Calculated properties

| formula | symmetry | theory | remark | Pugh's ratio B/G | compressional wave velocity [km s⁻¹] | shear sound velocity [km s⁻¹] | Debye sound velocity vD [km s⁻¹] | characteristic Debye temperature Θ [K] | minimum lattice thermal conductivity κ_min [W/m·K] |
|---|---|---|---|---|---|---|---|---|---|
| Ti3Pt2In3 | P-62m | r²SCAN | metallic, and in good metals electrons carry most of the heat | 2.21 | 4.62 | 2.45 | 2.74 | 311 | 0.77 |
| LaNiP | I41md | r²SCAN | metallic, and in good metals electrons carry most of the heat | 2.14 | 5.24 | 2.81 | 3.14 | 350 | 0.85 |
| Sc4ZnGa3 | R-3m | r²SCAN | metallic, and in good metals electrons carry most of the heat | 1.89 | 5.32 | 2.96 | 3.30 | 371 | 0.89 |
| SrCa8 | I4/mmm | r²SCAN | metallic, and in good metals electrons carry most of the heat | 1.96 | 4.12 | 2.27 | 2.53 | 212 | 0.38 |
| Cu5GeP | P4/mmm | r²SCAN | metallic, and in good metals electrons carry most of the heat | 2.66 | 5.14 | 2.57 | 2.88 | 366 | 1.0 |
| ZnAlGe2As4 | Fmm2 | r²SCAN | metallic, and in good metals electrons carry most of the heat | 1.90 | 4.67 | 2.60 | 2.89 | 302 | 0.68 |
| MnFeRu4Ga2 | P4/mmm | r²SCAN | metallic, and in good metals electrons carry most of the heat | 1.85 | 6.22 | 3.49 | 3.88 | 489 | 1.3 |
| BaPd4Au8 | I4/mmm | r²SCAN | metallic, and in good metals electrons carry most of the heat | 4.20 | 3.32 | 1.41 | 1.59 | 179 | 0.48 |